1. surface reaction Ru(C6H6)(chd)(ads) → Ru(C6H6)(ads) + chd(ads) on Ru(10-15), chd: 1,3-cyclohexadiene: harmonic transition-state theory on r²SCAN+rVV10//rev-vdW-DF2 (remark: the same calculation in rev-vdW-DF2 missed its lab check on barriers; the barrier may be too low, as DFT didn't follow the whole path; DFT didn't follow the whole path) log10 of the forward rate constant in s⁻¹ at 200 °C 9.0, log10 of the forward rate constant in s⁻¹ at 300 °C 9.7, log10 of the forward rate constant in s⁻¹ at 400 °C 10.2, log10(k_rev/s⁻¹) at 300 °C, per site at unit coverages -9.3, log10 of the reaction probability per gas-surface collision at 300 °C 0.0
2. cleavage of iodine from surface-bound Al(C2H5)3I, with Al(C2H5)3 and I both staying adsorbed, on Al3Ta(110) terminated by aluminum: harmonic transition-state theory on rev-vdW-DF2 (remark: this method missed its lab check on barriers; only an estimate, as no saddle converged) log10 of the forward rate constant in s⁻¹ at 200 °C 9.5, log10 of the forward rate constant in s⁻¹ at 300 °C 10.1, log10 of the forward rate constant in s⁻¹ at 400 °C 10.5, log10(k_rev/s⁻¹) at 300 °C, per site at unit coverages 7.3